Calculated properties

We ran r2SCAN+rVV10 on an α-In2Se3-type monolayer of In2Se3 (at +4% biaxial strain, in a form that is polar, but stacked as AbBaC, on the polar form's lattice) (remark: not checked against measurements) and found that its energy relative to the polar form is 3.38 meV per 5-atom cell.